crystal  theory  remark  result
Nb(110) on CaTiO3(001) (orthorhombic perovskite structure)  r2SCAN+rVV10  this method failed a lab check: a work of adhesion's change between two substrates  reversible work per unit area to separate the interface into two free surfaces 2.07 J/m²; work of adhesion W<sub>ad</sub> (at most 2γ_metal) 2.07 J/m²; Young contact angle θ<sub>Y</sub> 99.4 °
bismuth oxychloride (001) on a SrNb<sub>6</sub>O<sub>16</sub>(010) substrate  r2SCAN+rVV10  -  work per unit area to separate the interface into two free surfaces 0.326 J/m²; shortest interfacial contact distance 2.72 Å; interfacial dipole -0.931 eV
lithium(100) on a Ti<sub>5</sub>Se<sub>4</sub>(110) substrate  r2SCAN+rVV10  -  work per unit area to separate the interface into two free surfaces 0.967 J/m²; shortest interfacial contact distance 2.42 Å; contact potential -0.523 eV
manganese phosphorus trisulfide (001) on a Mg<sub>4</sub>Nb<sub>2</sub>O<sub>9</sub>(0001) substrate  r2SCAN+rVV10  -  work per unit area to separate the interface into two free surfaces 0.397 J/m²; shortest interfacial contact distance 2.80 Å; interfacial dipole -0.192 eV
Fm-3m SrTe(100) on Fm-3m RbBr(100)  r2SCAN+rVV10  -  work per unit area to separate the interface into two free surfaces 0.514 J/m²; shortest interfacial contact distance 3.27 Å; interfacial dipole 1.34 eV
nickel nitride (0001) on a NaHoS<sub>2</sub>(0001) substrate  r2SCAN+rVV10  this method failed a lab check: work of separation  work per unit area to separate the interface into two free surfaces 0.456 J/m²
tungsten carbide (11-20) on a strontium carbonate (001) substrate, lattice match 3  r2SCAN+rVV10  this method failed a lab check: work of separation  work per unit area to separate the interface into two free surfaces 0.725 J/m²
aluminum(110) on a SrMg(110) substrate  r2SCAN+rVV10  -  work per unit area to separate the interface into two free surfaces 1.45 J/m²; shortest interfacial contact distance 2.80 Å; contact potential 1.22 eV
P21/m NbSe3(001) on P63/mmc Ru(0001)  r2SCAN+rVV10  -  work per unit area to separate the interface into two free surfaces 2.16 J/m²; shortest interfacial contact distance 2.39 Å
C2/m In2Si2O7(110) on Pm-3m SrTiO3(100)  r2SCAN+rVV10  -  work per unit area to separate the interface into two free surfaces 1.26 J/m²; shortest interfacial contact distance 2.04 Å; interfacial dipole 0.342 eV
Cmcm InI(001) on Ia-3 La2O3(110)  r2SCAN+rVV10  -  work per unit area to separate the interface into two free surfaces 0.751 J/m²; shortest interfacial contact distance 2.14 Å; interfacial dipole 2.25 eV
RbTmO<sub>2</sub>(10-14) on a Sr<sub>3</sub>BiN(110) substrate  r2SCAN+rVV10  -  work per unit area to separate the interface into two free surfaces 0.660 J/m²; shortest interfacial contact distance 2.51 Å; interfacial dipole -0.848 eV
lutetium stannate (110) on a barium stannate (110) substrate  r2SCAN+rVV10  -  work per unit area to separate the interface into two free surfaces 1.48 J/m²; shortest interfacial contact distance 2.01 Å; interfacial dipole -0.579 eV
lead zirconate (001) on an AlInP<sub>2</sub>(100) [zincblende (110)] substrate  r2SCAN+rVV10  -  work per unit area to separate the interface into two free surfaces 1.29 J/m²; shortest interfacial contact distance 1.75 Å; interfacial dipole -2.34 eV
cubic germanium telluride (100) on a Ba<sub>2</sub>HfS<sub>4</sub>(001) substrate  r2SCAN+rVV10  -  work per unit area to separate the interface into two free surfaces 0.453 J/m²; shortest interfacial contact distance 2.42 Å; interfacial dipole 1.55 eV
Nb<sub>5</sub>B<sub>6</sub>(010) on a dirhodium phosphide (110) substrate  r2SCAN+rVV10  -  work per unit area to separate the interface into two free surfaces 4.23 J/m²; shortest interfacial contact distance 2.21 Å; contact potential -1.05 eV
hafnium triselenide (10-1) on an yttrium oxyfluoride (0001) substrate  r2SCAN+rVV10  -  work per unit area to separate the interface into two free surfaces 0.445 J/m²; shortest interfacial contact distance 2.25 Å; interfacial dipole 0.867 eV
tantalum diantimonide (10-1) on a scandium borate (10-14) substrate  r2SCAN+rVV10  this method failed a lab check: work of separation  work per unit area to separate the interface into two free surfaces 0.454 J/m²
trigonal lanthanum oxide (01-11) on a germanium(111) substrate, lattice match 2  r2SCAN+rVV10  -  work per unit area to separate the interface into two free surfaces 1.49 J/m²; shortest interfacial contact distance 1.86 Å; interfacial dipole -2.37 eV
gallium phosphide (110) on a RbLaSe<sub>2</sub>(10-14) substrate  r2SCAN+rVV10  -  work per unit area to separate the interface into two free surfaces 0.387 J/m²; shortest interfacial contact distance 2.53 Å; interfacial dipole 1.04 eV
I4/mcm Co2B(101) on P-3m1 NiTe2(0001)  r2SCAN+rVV10  -  work per unit area to separate the interface into two free surfaces 1.83 J/m²; shortest interfacial contact distance 2.42 Å; contact potential -0.0510 eV
zirconium(0001) on a gold(110) substrate, lattice match 4  r2SCAN+rVV10  -  work per unit area to separate the interface into two free surfaces 3.88 J/m²; shortest interfacial contact distance 2.73 Å; contact potential -0.743 eV
platinum(100) on a chromium(100) substrate, lattice match 3  r2SCAN+rVV10  -  work per unit area to separate the interface into two free surfaces 4.38 J/m²; shortest interfacial contact distance 2.41 Å; contact potential 1.99 eV
potassium(110) on a ruthenium(10-10) substrate  r2SCAN+rVV10  -  work per unit area to separate the interface into two free surfaces 1.36 J/m²; shortest interfacial contact distance 3.28 Å; contact potential -2.48 eV